Calculations on gaseous RuF(CO)4⁻ (singlet, anion of: tetracarbonylfluororuthenium) with ωB97X-D3(BJ) yield a Hirshfeld charge on the Ru atom of 0.18 e, a Hirshfeld charge on the F atom of -0.44 e, a least positive Hirshfeld charge on one carbonyl ligand of -0.19 e and a most positive Hirshfeld charge on one carbonyl ligand of -0.18 e.

With r2SCAN+rVV10, we obtain for the etch reaction CdF2(s) + CH3COOH(g) → CdF(CH3COO)(g) + HF(g) of bulk CdF2 in Fm-3m an overall reaction energy per atom removed of 2.95 eV.

With PBEsol ΔSCF on r2SCAN+rVV10 geometries, we obtain for a Cl atom (bonded to Ta; Cl-Ta 2.26 Å; one of 2 alike) of intact adsorbed TaCl5 on clean surface of InGaZnO4 in the amorphous phase (adsorbate coverage of 0.86 per nm²) (remark: its lab check passed, but had no case like this; one small patch, and a learned potential made the glass; partly dissociated, with a bond stretched by over 18%; a bond of the surface opens) a core-level Cl 2p3/2 binding energy (from the vacuum level of the adsorbate-free surface, calibrated to one measured line) of 205.25 eV.

With rev-vdW-DF2, we obtain for CH2C(CH2)CH2O(ads) on Ru(10-11) a shortest bond from adsorbate C to surface Ru of 2.16 Å, a shortest bond from adsorbate H to surface Ru of 1.98 Å, a shortest bond from adsorbate O to surface Ru of 2.07 Å, a longest C-C bond length within the adsorbate of 1.52 Å, a C-H bond length within the adsorbate of 1.15 Å and a C-O bond length within the adsorbate of 1.44 Å.

Calculations on GaMe3 adsorbed on a free monolayer of WSe2 (coverage 0.66 per nm², intact) with RPBE-D3//r2SCAN+rVV10 (remark: not checked against measurements) yield an adsorption energy (negative if bound) of -0.59 eV.

With ωB97X-D3(BJ), we obtain for gaseous Sr(OH)2⁺ (doublet, cation of: dihydroxostrontium) a Hirshfeld charge on the Sr atom of 1.28 e, a Hirshfeld charge on each hydroxo ligand of -0.14 e, a Hirshfeld spin population on the Sr atom of -0.01 and a Hirshfeld spin population on each hydroxo ligand of 0.51.

With r2SCAN+rVV10, we obtain for wz-ZnO:Na,Ga with 8.33% Na and 8.33% Ga as percentages of all cation sites (cell and ions relaxed to zero stress, single Zn40Na4Ga4O48 SQS cell) a volume per cation site of 23.82 Å³, a c/a ratio of 1.604 and a mean internal parameter u of 0.3821.

Calculations on LuAlSi in Cmcm (r2SCAN structure, axes a < c < b) with hybrid DFT (HSE06) yield a mean Fermi velocity of 8.71 ×10⁵ m/s.